- La4RuPb12 [Im-3m], no spin: DFT (r2SCAN) density 10.44 g/cm³, cohesive energy 3.69 eV/atom, states at Fermi level 0.583 per eV per atom
- SrPbO2 [C2/c]: DFT (r2SCAN) density 7.62 g/cm³, energy above competing phases 26 meV/atom, cohesive energy 4.66 eV/atom
- Na2PtH4 [I4/mmm]: DFT (r2SCAN) density 4.53 g/cm³, energy above competing phases -31 meV/atom, cohesive energy 2.90 eV/atom
- PtHf2Se4S2 [P3m1]: r²SCAN+D4 density 7.28 g/cm³, energy above competing phases 4 meV/atom